When the (110) surface plane of SrSn₄ (Cmcm) (13.7 Å film) is calculated with PBEsol, the γ_surf is 0.56 J m-2.

When the (100) surface plane of VGe₂ (I4/mmm) (9.7 Å film) is calculated with HSEsol, the calculated VBM–CBM gap is 0.00 eV.

We ran HSE06 on the (110) surface plane of antifluorite Rb₂O (Fm3̄m) (4.7 Å film) and found that its E_vac − E_CBM is 0.97 eV.

When carbon-site antimony in MgCN₂ (R3̄m) (1 in 8) is calculated with HSE06, the lattice parameter a is 3.325 Å, the lattice parameter c is 14.51 Å, the ⟨d⟩ from the doped site to its 2 NNs is 1.870 Å and the volumetric strain based on volume per atom is 5.437 %.

When GeSiC (P1) is calculated with PBEsol, the N(E) within ~0.4 eV of E_F is 0.152 states/eV per atom.

When the (100) surface plane of SmNi₂Si₂ (I4/mmm) (4.0 Å film) is calculated with r2SCAN+SOC, the N(E) within ~0.2 eV of E_F is 1.131 states/eV per atom, the largest local magnetic moment (spin contribution) is 5.376 Bohr magnetons and the magnitude of the largest atomic orbital magnetic moment is 0.646 Bohr magnetons.

When manganese-site lead in rock-salt MnN (Fm3̄m) (1 in 16) is calculated with r²SCAN (remark: not the ground state), the lattice parameter a is 4.271 Å, the ⟨d⟩ from the doped site to its 6 NNs is 2.301 Å and the volumetric strain based on volume per atom is 5.583 %.

We ran r²SCAN on a neutral Au vacancy (site 4 of 5) in CrAu12In3 (P4/mmm) (32-atom cell) and found that its N(E) within ~0.4 eV of E_F is 0.351 states/eV per atom, its spin polarization near the Fermi level is 2.26 %, its total spin moment per cell is 8.999 Bohr magnetons and its largest local magnetic moment (spin contribution) is 4.032 Bohr magnetons.

We ran PBEsol on Pb substituting for Al (next to 7 Al, 3 Ir and 1 Ti) in TiIr2Al8 (Immm) (2.5% Pb) (remark: doubtful: the average over energy may be far from the value at the Fermi level itself, and can even change the other way) and found that its N(E) within ~0.4 eV of E_F is 0.331 states/eV per atom.

We ran r²SCAN on Ca2SnTe3 (Immm) and found that its heat of formation is -1.35 eV/atom.

When the (001) surface plane of LaRhGe₂ (Cmcm) (4.3 Å film) is calculated with vdW-DF2, the vacuum work function is 3.80 eV.

When the (110) surface plane of Al₂SbBi (I4̄2d) (8.8 Å film) is calculated with PBEsol, the IP is 4.61 eV.

We ran MACE-MPA-0 (machine-learned potential) on Fe₂Rh₃Au₃Al₄ (I4/mmm) (remark: doubtful: it relaxed to a cell whose proportions differ from the given one's by over 8%) and found that its Debye characteristic temperature from elastic data is 296.2 K.

When the (11-20) surface of Nb4AgSnC2 (P-6m2) (6.3 Å film) is calculated with HISS, the N(E) within ~0.2 eV of E_F is 0.455 states/eV per atom.

When the (100) surface plane of BaAu₂Ga₂ (I4/mmm) (6.8 Å film) is calculated with r²SCAN, the nearest-neighbor distance averaged over all atoms is 2.755 Å, the film thickness (nucleus to nucleus) is 4.506 Å and the minimum interatomic distance is 2.574 Å.

We ran r²SCAN on the (010) surface plane of ZrCoGe (Pnma) (9.7 Å film) and found that its N(E) within ~0.2 eV of E_F is 0.787 states/eV per atom.

When CaPb₂Br₆ (C2/m) is calculated with MS1, the m_h* (harmonic average over directions) is 1.613 m0.

We ran PBEsol+DMFT on Zn substituting for Pd (site 1 of 2) in Pd3Au12In (P4/mmm) (1 in 6) and found that its largest local d moment surviving at long times in the paramagnet is 0.016 Bohr magnetons and its maximum short-time (τ = 0) d-shell moment is 0.596 Bohr magnetons.

When the (100) surface plane of MgHg₂S₃ (Cmc2₁) (6.1 Å film) is calculated with N12, the calculated minimum direct band gap is 2.275 eV.

We ran r²SCAN on Sr₄Li₃AgTe₄F₄ (I4̄2m) (remark: doubtful) and found that its m_h* (harmonic average over directions) is 0.614 m0.

When oxygen-site chlorine (next to 2 Bi and 2 In) in In₂BiO₅ (C2/c) (1 in 20) is calculated with HSE06, the substitution energy E_sub is 0.50 eV.

We ran HSE06 on a neutral Ni-on-Al antisite in Ti2Ru2NiAl (P3m1) (36-atom cell) and found that its N(E) within ~0.4 eV of E_F is 0.471 states/eV per atom.

When the (100) surface plane of PtPd₄Cu₄ (I4/mmm) (8.0 Å film) is calculated with r²SCAN, the vacuum work function is 4.83 eV.

We ran BLYP on Cs₂PdH₄ (P4₂/mnm) and found that its elastic tensor component C44 is 3.24 GPa, its isotropic Poisson ratio (VRH) is 0.316, its polycrystalline longitudinal sound velocity is 2.220 km/s, its isotropic aggregate V_S is 1.151 km/s and its Debye characteristic temperature from elastic data is 127.9 K.

We ran MS-B86bl on Zr₅Pt (Cmmm) and found that its calculated VBM–CBM gap is 0.00 eV.

When Zr4CoNi (Cmme) is calculated with PBEsol, the heat of formation is -0.32 eV/atom.

When iron-site tin in FeAl₆ (Cmcm) (25% Sn) is calculated with r2SCAN+rVV10, the N(E) within ~0.4 eV of E_F is 0.403 states/eV per atom.

When a neutral palladium-site vacancy in SrScPd₂Al (I4̄m2) (25-atom cell, from the pure elements) is calculated with SevenNet-0 (machine-learned potential), the formation energy is 1.94 eV.

Experiment gives undoped AgInSe2 (chalcopyrite, I-42d) a band gap of 1.2 eV (direct). When indium-site zinc in chalcopyrite AgInSe₂ (I4̄2d) (1 in 8) is calculated with r²SCAN, the calculated maximum bandgap in the neighbourhood of the Fermi energy is 0.461 eV and the calculated E_gap (HOMO-LUMO) is 0.000 eV.

We ran LDA on TaPt₆Ga (P4/mmm) and found that its N(E) within ~0.4 eV of E_F is 0.329 states/eV per atom.

When neutral silicon on the zinc site in ZnSiN₂ (R3m) (28-atom cell, from the pure elements) is calculated with r2SCAN+rVV10, the formation energy is -0.64 eV.

When Mg₂AuAg (P4/mmm) is calculated with optB88-vdW, the N(E) within ~0.4 eV of E_F is 0.271 states/eV per atom.